Calculated properties

## Ni2Si in Pnma, titanium hopping between interstitial positions, cell setting with b < a < c
PBEsol on r2SCAN geometries results
remark: not checked against measurements; the whole cell distorts, so it may depend on the cell's size
migration barrier Em (∥ [010]): 1.32 eV
migration barrier in all three dimensions: 1.81 eV
highest saddle-point energy along the Ti diffusion path relative to bulk Ti: 4.39 eV

## amorphous SiO2 with 4.1 OH per nm², band of the Si-O stretch of OH bonded to Hf and Si (one mode per cell) at the reacting site before the step O-H* + (O)2HfCl2* → (O)3HfCl* + HCl (earlier: HfCl4 binds at O-H and loses Cl as HCl, then the grafted group loses Cl as HCl to another O-H), 1.5 nm² cell
r2SCAN+rVV10 results
remark: not checked against measurements; one small patch, and a learned potential made the glass
IIR per cell (E ⊥ surface): 41 km/mol

## Al(111) (clean surface), O atom (in H2O; bonded to 2 H, and to Al of the surface) of reacted H2O2 (split into H2O (on Al) and O (on Al)), adsorbed at an areal density of 0.91/nm²
r2SCAN+rVV10 results
remark: other products may be lower
oxygen–hydrogen bond length: 0.97 Å
oxygen–aluminum bond distance to the surface: 2.04 Å
height relative to the topmost heavy atom of the surface before adsorption: 2.5 Å

## wurtzite GaN in P63mc, Mn on Ga's site next to interstitial N, charge +1, spin 2, about Cs symmetry, nucleus: N with 1 N at 1.27 Å, 2 Ga at 2.01 Å and 1 Mn at 2.03 Å, part of the defect, 2.03 Å from the atom with the most spin
HSE results
remark: a state with opposed spins is lower; not HSE06's ground state
smallest-magnitude principal value of the ¹⁴N hyperfine tensor: -0.04 MHz
intermediate-magnitude principal value of the ¹⁴N hyperfine tensor: -4.03 MHz
principal ¹⁴N hyperfine coupling constant of largest magnitude: 11.3 MHz
core contribution to A_iso(¹⁴N): -2.34 MHz

## monoclinic ZrO2 in P21/c, Nb_Zr-V_Zr, charge-state-specific ground-state geometry
HSE results
remark: not checked against measurements
V_rel (q = -3, EF = VBM): 2.1 Å3
charge-state -3 relaxation volume, Fermi level pinned to the conduction band edge: 3.8 Å3
sensitivity of the defect formation energy to biaxial tensile strain in the (001) plane, charge state -3, electron chemical potential at the VBM: -195 meV/%
dE^f/dε under [100] uniaxial tension, charge state -3, EF = EV: -131 meV/%

## a-InZnO (In:Zn = 1:3), O atom (bonded to 1 In and 3 Zn; 2.70 Å from the defect) at an O vacancy (charge +2; the missing O was bonded to 2 In and 2 Zn; nearest metals Zn at 2.3 Å, Zn at 2.4 Å, In at 2.5 Å, In at 2.6 Å and Zn at 2.9 Å)
LAK on r2SCAN geometries results
remark: such values missed their lab check; a learned potential made the glass
oxygen-17 quadrupolar coupling C_Q: 1.81 MHz

## initially bare amorphous HfO2, then modified (O replaced by 2 F: 7.5 per nm²), recoil ejection of HfF from the surface, kick along the outward normal to the group HfF as a whole, which has 6 Hf-F bonds to the surface and whose Hf lies 1.82 Å below the highest atom, 1.19 nm² cell at 0 K, one trajectory after a recoil of 8.571 eV, the departing fragment being the kicked atoms with any ligands that hung on them, less any that have broken away
r2SCAN molecular dynamics results
remark: may be off, as the trajectory didn't conserve energy well; a learned potential made the glass
departing fragment's kinetic energy normal to the surface at 344.33 fs: 0.36 eV
departing fragment's kinetic energy normal to the surface at 425.33 fs: 0.36 eV

## W in Im-3m, ledge along [010] on the (100)-oriented surface, vicinal model: unreconstructed (701), single-height steps, terrace width = 11.1 Å
RPBE on rescaled PBEsol geometries results
remark: rough, as it depends on the slab's thickness; such dipoles came out smaller than the few measured ones
step dipole per period along the edge (positive values lower the work function): 0.021 D

## w-AlN, B_Al-V_N, charge +2, spin 1/2, about Cs symmetry, nucleus: Al with 3 N at 1.84 to 1.85 Å, with the most spin, mean of 2 alike
HSE results
remark: the isotropic part lacks core polarization
smallest-magnitude principal value of the ²⁷Al hyperfine tensor: 81.3 MHz
²⁷Al principal hyperfine constant Aii (middle in magnitude): 81.8 MHz
aluminum-27 A-tensor principal value with the largest magnitude: 130 MHz

## the reaction SiH2I2* → SiHI2* + H* on Si-terminated NbSi2(10-12) precovered with 3.9 N(CH3)2 per nm², 1.53 nm² cell
optB88-vdW//rev-vdW-DF2 results
remark: the same calculation in rev-vdW-DF2 missed its lab check on clean surfaces' barriers; the surface itself rearranges; the layer rearranges into a higher form than its reference, and a lower one may exist; any barrier to entering the layer is left out; only an estimate, as no saddle converged
energy of the activated complex relative to the reactant in the gas phase: 0.19 eV

## substitutional N on an O site near the amorphous HfO2/amorphous In3GaZn2O8 interface, layer: amorphous In3GaZn2O8, distance from interface 1: 2.6 Å, bonded atoms: 3 In + 1 Zn
HSE results
remark: one site in one model; this method missed its lab check
isotropic N-14 hyperfine coupling constant of the atom with the largest spin density, charge state +2: 30.2 MHz

## amorphous In-Ga oxide (In:Ga = 3:1), O atom (bonded to 1 In and 2 Ga; 3.20 Å from the defect) at interstitial H (charge +1; as a hydroxyl; nearest metals In at 2.6 Å, In at 2.6 Å, In at 2.6 Å, In at 2.8 Å and In at 3.2 Å)
r²SCAN results
remark: not checked against measurements; a learned potential made the glass; includes a lasting rearrangement of the glass; without the cell's charged background, about 0.2 eV higher per unit of positive charge; with the core hole its sign may differ
initial-state O 1s binding energy relative to the average for oxygen in the defect-free film: -0.32 eV
initial-state O 1s core-level binding energy shift relative to the same atom in the defect-free structure: 0.05 eV

## amorphous In-Ga-Zn oxide (In:Ga:Zn = 10:1:1), O atom (bonded to 4 In; 3.44 Å from the defect) at an O vacancy holding two H (charge +2; as one H on metal and a hydroxyl; the missing O was bonded to 3 In and 1 Ga; nearest metals Ga at 1.8 Å, In at 2.2 Å, In at 2.5 Å, In at 2.8 Å and In at 3.6 Å)
r²SCAN results
remark: such values missed their lab check; a learned potential made the glass; includes a lasting rearrangement of the glass
oxygen-17 quadrupolar coupling C_Q: -3.19 MHz
EFG tensor asymmetry: 0.10

## amorphous Al2O3 with OH (rearranged, 1.8 HF adsorbed per nm²), periodic surface cell, 1.11 nm² in area
RPBE//r2SCAN+rVV10 results
remark: a rebuilt layer, which a real surface needn't reach; one patch of a glass that a learned potential made
vacuum level shift relative to the unmodified surface, referenced to the electrostatic potential deep in the slab: 0.45 eV

## gaseous iPrOH, name: isopropanol
binary-encounter-Bethe (BEB) theory on G0W0 levels//ωB97X-D3(BJ) results
remark: not checked against measurements
electron energy at the ionization cross section maximum: 79 eV

## SnF4(001), reaction Sn* + 4 F* + Htfac(g) → Sn vacancy + SnF3(tfac)(g) + HF(g) (tfac = trifluoroacetylacetonate) at a top Sn atom (originally bonded to 6 F), 1.65 nm² cell
rev-vdW-DF2//r2SCAN+rVV10 results
remark: r2SCAN+rVV10 missed its lab check on which materials etch
overall reaction energy, normalized per atom removed: 3.09 eV